Calculated properties

the product complex of the gas-phase ligand exchange Mo(CH3)2F4 + Al(CH3)3 → Mo(CH3)3F3 + Al(CH3)2F, singlet
functional: ωB97X-D3(BJ)
length of the Mo–F bond that is cleaved in the reaction: 2.20 Å
Mayer bond index of the Mo-F bond that the reaction cleaves: 0.31
length of the Al–C bond that is cleaved in the reaction: 5.27 Å
Mayer bond index of the Al-C bond that the reaction cleaves: 0.00
distance between the Mo and C atoms that become bonded in the reaction: 2.16 Å
MBO of the Mo–C bond that forms in the reaction: 1.05

the gas-phase ligand exchange MoO2F2 + SiH(CH3)3 → MoH(O)2F + SiF(CH3)3
functional: ωB97X-D3(BJ)
reacting Mo-F bond length in reactant 1: 1.84 Å
Mayer bond order (MBO) of the reactive Mo–F bond in the first reactant: 0.82
Hirshfeld stockholder charge of the first reactant's molybdenum atom: 1.10 e
Si–H bond length (reacting bond, second reactant): 1.49 Å
Mayer bond order of the reacting Si-H bond in the second reactant: 0.94
silicon partial charge in reactant 2 (Hirshfeld scheme): 0.36 e

the gas-phase protolysis Mo(OH)F5 + H2O → Mo(OH)2F4 + HF
functional: ωB97X-D3(BJ)
reacting Mo-F bond length in reactant 1: 1.84 Å
Mayer bond order (MBO) of the reactive Mo–F bond in the first reactant: 0.92
Hirshfeld stockholder charge of the first reactant's molybdenum atom: 1.12 e
H–O bond length (reacting bond, second reactant): 0.96 Å
Mayer bond order of the reacting H-O bond in the second reactant: 1.00

initial complex formed between MoOF4 and H2O2 in the gas phase before protolytic cleavage to MoO(OOH)F3 and HF, S = 0
functional: ωB97X-D3(BJ)
length of the Mo–F bond that is cleaved in the reaction: 1.87 Å
Mayer bond index of the Mo-F bond that the reaction cleaves: 0.81
length of the H–O bond that is cleaved in the reaction: 0.98 Å
Mayer bond index of the H-O bond that the reaction cleaves: 0.95
distance between the Mo and O atoms that become bonded in the reaction: 2.44 Å
MBO of the Mo–O bond that forms in the reaction: 0.30